Q: What does DFT-PBEsol give for TiNbGa2 (space group Pmmm) (under biaxial strain of -1.5% in the (001) plane) (remark: doubtful)?
A: The ⟨σ∥⟩ (tension positive) is -4.261 GPa.

Q: What does DFT (LDA) give for SnGe2SiO8 (space group C2/m) (under biaxial strain of +3% in the (001) plane)?
A: The ⟨σ∥⟩ (tension positive) is 11.66 GPa.

Q: What does DFT-PBEsol give for LiAgGa2S4 (space group I-42m) ((001) plane strained biaxially by +2.4%, remaining dimensions unchanged)?
A: The ⟨σ∥⟩ (tension positive) is 2.919 GPa.

Task: estimate the DFT-PBEsol result for monoclinic GaAlO3 (space group C2/m) (-0.75% biaxial strain in the (001) plane) (remark: doubtful).
Answer: ⟨σ∥⟩ (tension positive) -2.596 GPa

Task: estimate the DFT-PBE result for PdAuSn8 (space group C222) (+3% biaxial strain in the (100) plane, other dimensions held).
Answer: ⟨σ∥⟩ (tension positive) 2.901 GPa

Task: estimate the DFT-PBE result for Co3PdSi4 (space group R3) (under biaxial strain of +2% in the (10-10) plane) (remark: doubtful).
Answer: ⟨σ∥⟩ (tension positive) 6.046 GPa

Task: estimate the DFT-PBEsol result for ReMoO6 (space group P6/mmm) (+3% biaxial strain in the (10-10) plane).
Answer: ⟨σ∥⟩ (tension positive) 12.37 GPa

Q: What does DFT-PBE give for MgZnSiGeO6 (space group R3) (+3% biaxial strain in the (0001) plane)?
A: The ⟨σ∥⟩ (tension positive) is 12.79 GPa.

Task: estimate the DFT-PBEsol result for SnSb (space group Pmna) (under biaxial strain of -3% in the (001) plane).
Answer: ⟨σ∥⟩ (tension positive) -2.752 GPa

Task: estimate the DFT-PBE result for AlPO4 (space group P63mc) (under biaxial strain of +2.4% in the (0001) plane).
Answer: ⟨σ∥⟩ (tension positive) 5.029 GPa

Q: What does DFT-PBE give for Co3ZnSi5 (space group P3m1) (under biaxial strain of +3.6% in the (0001) plane)?
A: The ⟨σ∥⟩ (tension positive) is 7.352 GPa.

Q: What does DFT-PBE give for GeSi3 (space group Pm) (-3% biaxial strain in the (001) plane)?
A: The ⟨σ∥⟩ (tension positive) is -6.572 GPa.

Q: What does DFT-PBE give for Ta2Nb2CN3 (space group P-6m2) (under biaxial strain of +1.6% in the (0001) plane)?
A: The ⟨σ∥⟩ (tension positive) is 5.327 GPa.

Q: What does rev-vdW-DF2 give for W2Mo2SeTe7 (space group P3m1) (under biaxial strain of -3% in the (0001) plane)?
A: The ⟨σ∥⟩ (tension positive) is -5.386 GPa.

Task: estimate the DFT-PBE result for FePt3Ni2 (space group Pmmm) (under biaxial strain of +1.5% in the (001) plane).
Answer: ⟨σ∥⟩ (tension positive) 5.496 GPa

Q: What does DFT-PBEsol give for monoclinic HfO2 (space group P21/c) (+3% biaxial strain in the (001) plane, other dimensions held)?
A: The ⟨σ∥⟩ (tension positive) is 14.32 GPa.

Q: What does DFT-PBE give for W2MoO9 (space group Cmmm) (+2.25% biaxial strain in the (001) plane, other dimensions held)?
A: The ⟨σ∥⟩ (tension positive) is 9.040 GPa.

Task: estimate the DFT-PBEsol result for ScInO3 (space group P63/mmc) ((10-10) plane strained biaxially by +3%, remaining dimensions unchanged).
Answer: ⟨σ∥⟩ (tension positive) 9.146 GPa

Q: What does DFT-PBE give for Cd2SnGeO6 (space group R3) (+1.6% biaxial strain in the (0001) plane)?
A: The ⟨σ∥⟩ (tension positive) is 4.709 GPa.

Q: What does EAM (force field) give for Co2PtPd (space group P4mm) ((110) plane strained biaxially by -3.6%, remaining dimensions unchanged)?
A: The ⟨σ∥⟩ (tension positive) is -18.57 GPa.

Q: What does DFT-PBE give for 3R-CuInO2 (under biaxial strain of -2% in the (0001) plane) (remark: doubtful)?
A: The ⟨σ∥⟩ (tension positive) is -3.806 GPa.

Q: What does rev-vdW-DF2 give for WMoSTe3 (space group Imm2) (under biaxial strain of -3% in the (010) plane)?
A: The ⟨σ∥⟩ (tension positive) is -5.676 GPa.

Task: estimate the rev-vdW-DF2 result for Ge2Sb2Te5 (space group Cm) (under biaxial strain of +1% in the (001) plane).
Answer: ⟨σ∥⟩ (tension positive) 0.832 GPa

Q: What does DFT-PBEsol give for AuCu3Sn4 (space group C2/m) (under biaxial strain of -2.25% in the (001) plane) (remark: doubtful)?
A: The ⟨σ∥⟩ (tension positive) is -3.942 GPa.

Q: What does DFT-PBE give for Ge2SiN4 (space group P21/m) (-3% biaxial strain in the (001) plane)?
A: The ⟨σ∥⟩ (tension positive) is -12.15 GPa.

Task: estimate the DFT-PBE result for PbSnSTe (space group Pmm2) (under biaxial strain of -3% in the (001) plane).
Answer: ⟨σ∥⟩ (tension positive) -2.290 GPa

Task: estimate the rev-vdW-DF2 result for ordered MoS0.25Te1.75 (space group Cm) ((001) plane strained biaxially by +2%, remaining dimensions unchanged).
Answer: ⟨σ∥⟩ (tension positive) 1.763 GPa

Q: What does DFT-PBEsol give for Mg2GeSiO6 (space group R3) (-2% biaxial strain in the (0001) plane)?
A: The ⟨σ∥⟩ (tension positive) is -10.51 GPa.

Task: estimate the DFT-PBE result for Ba2Pd4PAs3 (space group P4mm) (under biaxial strain of -1% in the (110) plane).
Answer: ⟨σ∥⟩ (tension positive) -0.757 GPa

Q: What does DFT-r2SCAN give for WS3 (space group Pm-3m) (+2.4% biaxial strain in the (111) plane)?
A: The ⟨σ∥⟩ (tension positive) is 2.879 GPa.

Task: estimate the DFT-PBE result for ScCu2InO4 (space group P-3m1) (-3% biaxial strain in the (0001) plane, other dimensions held).
Answer: ⟨σ∥⟩ (tension positive) -8.513 GPa

Task: estimate the rev-vdW-DF2 result for SnPtTe4 (space group P2/m) (under biaxial strain of -3% in the (010) plane).
Answer: ⟨σ∥⟩ (tension positive) -3.537 GPa